DFT results

SiH2CH3 adsorbed on Si-terminated Mo3Si(110) with 8.9 × 10¹⁴ atoms/cm² of predeposited Si, 1.35 nm² cell by rev-vdW-DF2 (remark: this method missed its lab check on clean surfaces) => formation energy (against CH4(g), SiH4(g) and H2(g)) -0.62 eV, change in adsorption energy from the clean surface (positive if weaker) 0.46 eV